## WSTe (R3m, No. 160), -0.5% biaxial strain in the (0001) plane
optB88-vdW results
calculated band gap: 0.60 eV

## LaAl6 (P4/nbm)
PBEsol results
calculated band gap: 0.00 eV

## CdMgSSe (R3m, No. 160)
HSE06 results
calculated band gap: 2.40 eV

## cubic lead titanate (Pm-3m, No. 221), started as Pm-3m
HSE06 results
calculated band gap: 2.70 eV

## zirconium nitride (P63/mmc, No. 194), -1% uniaxial strain along [1-100]
PBEsol results
calculated band gap: 0.00 eV
measured: unstrained ZrN (NaCl type, Fm-3m): band gap = 0 eV (a metal, no gap)

## B2NSb (P-6m2)
vdW-DF results
calculated band gap: 0.00 eV

## InGaAlP3 (P3m1, No. 156)
HSE06@PBE results
calculated band gap: 1.95 eV

## Cu3NbP2Cl2 (Fmm2), at 3 GPa
PBE results
calculated band gap: 0.00 eV

## Tl3Mg (P63/mmc, No. 194), -1.5% uniaxial strain along [11-20]
PBE results
calculated band gap: 0.00 eV

## Ag2FeO2 (R-3m, No. 166)
PBE results
calculated band gap: 0.00 eV

## NaNbSe2 (P63/mmc, No. 194), -1.2% biaxial strain in the (0001) plane
GW (G0W0@PBEsol) results
calculated band gap: 0.83 eV

## LaLuAl2O6 (I-42m, No. 121), +3% biaxial strain in the (001) plane, other dimensions held
mBJ results
calculated band gap: 4.63 eV